Q: What does r²SCAN give for Na<sub>2</sub>FeIO<sub>6</sub> [P2<sub>1</sub>/c]?
A: The mean Bader basin volume (Na) is 7.6 Å³, the mean Bader basin volume (Fe) is 7.5 Å³, the mean Bader basin volume (I) is 8.3 Å³ and the mean Bader basin volume (O) is 13.0 Å³.

Task: estimate the r²SCAN result for Cm<sub>5</sub>Tc<sub>2</sub>O<sub>12</sub> [C2/m].
Answer: electrons per atom (filled shells, O 2p) 4.8 and band centre from the valence band top (filled shells, O 2p) -3.59 eV

Task: estimate the r²SCAN result for IrZnBa2O6 [Fm-3m].
Answer: electron effective mass 1.90 m_e

Q: What does r2SCAN+rVV10 give for Rb<sub>3</sub>MgHg<sub>2</sub>Cl<sub>9</sub> [P-3m1]?
A: The electrons per atom (filled shells, Rb 4p) is 6.0, the band centre from the valence band top (filled shells, Rb 4p) is -9.12 eV, the electrons per atom (filled shells, Hg 5d) is 10, the band centre from the valence band top (filled shells, Hg 5d) is -5.49 eV, the electrons per atom (filled shells, Cl 3p) is 5.7 and the band centre from the valence band top (filled shells, Cl 3p) is -1.66 eV.

Task: estimate the r²SCAN result for Cr5Ni5Rh2 [C2/m].
Answer: plasma frequency 2.00 eV, rms Fermi velocity 1.27 ×10⁵ m/s, resistivity times mean free path 17.7 ×10⁻¹⁶ Ω m², lowest plasma frequency 1.64 eV, highest plasma frequency 2.50 eV and resistivity times mean free path along best axis 11.7 ×10⁻¹⁶ Ω m²

Q: What does r2SCAN+U give for KCoScF<sub>6</sub> [P312]?
A: The nearest neighbours (Sc–F) is 2.02 Å, the nearest neighbours (Co–F) is 2.05 Å and the nearest neighbours (K–F) is 2.66 Å.

Q: What does HSE give for SrAg<sub>2</sub>ZnF<sub>6</sub> [P2<sub>1</sub>/c]?
A: The theoretical band gap is 3.91 eV.

Task: estimate the r2SCAN+rVV10 result for Y<sub>8</sub>GeSi<sub>3</sub>Te<sub>4</sub> [R-3m].
Answer: formation energy -1.34 eV/atom

Q: What does r2SCAN+rVV10 give for Ba2LaInS5 [Cmc21]?
A: The electron density of states mass is 0.37 m_e, the effective density of conduction states at 300 K is 5.7e+18 per cm³, the distance to the next conduction band is 0.52 eV, the hole mass is 1.5 m_e, the hole density of states mass is 2.2 m_e and the effective density of valence states at 300 K is 8.2e+19 per cm³.

Task: estimate the r2SCAN+rVV10 result for Al<sub>2</sub>Si<sub>2</sub>O<sub>5</sub>(OH)<sub>4</sub> [Cc].
Answer: electron mass within layers 0.50 m_e, electron density of states mass 0.49 m_e, effective density of conduction states at 300 K 8.5e+18 per cm³, distance to the next conduction band 0.62 eV, hole mass 6.0 m_e and hole mass within layers 4.0 m_e

Q: What does r²SCAN give for Y3Ag4Zn2 [Amm2]?
A: The states at the Fermi level per eV per atom of its element (Y 4d) is 1.19, the states at the Fermi level per eV per atom of its element (Ag 4d) is 0.048 and the states at the Fermi level per eV per atom of its element (Zn 3d) is 0.008.

Q: What does r²SCAN give for Pd<sub>8</sub>ZnSb<sub>2</sub> [Immm]?
A: The colour CIELAB (L*) is 82, the colour CIELAB (a*) is 0.00, the colour CIELAB (b*) is 5 and the colour CIELAB (C*) is 5.

Q: What does r²SCAN give for Rb<sub>2</sub>Li<sub>2</sub>CeO<sub>4</sub> [C2/m]?
A: The electron effective mass is 29.00 m_e.

Task: estimate the r²SCAN result for V2Co4Ni3 [C2/m].
Answer: shear modulus 91.0 GPa, Young's modulus 237 GPa, Poisson ratio 0.30, density 8.59 g/cm³, hydrostatic bulk modulus 199 GPa and universal anisotropy index 2.1

Task: estimate the r²SCAN result for Hf<sub>3</sub>SiC<sub>2</sub> [P6<sub>3</sub>/mmc].
Answer: nearest neighbours (Hf–C) 2.25 Å and nearest neighbours (Hf–Si) 2.81 Å

Task: estimate the r2SCAN+rVV10 result for ordered WTe<sub>0.5</sub>Se<sub>1.5</sub> [P-6m2].
Answer: bulk over shear modulus 1.34, longitudinal sound speed 3.26 km/s, transverse sound speed 1.99 km/s, mean sound speed 2.20 km/s, Debye temperature 234 K and minimum lattice thermal conductivity 0.52 W/(m K)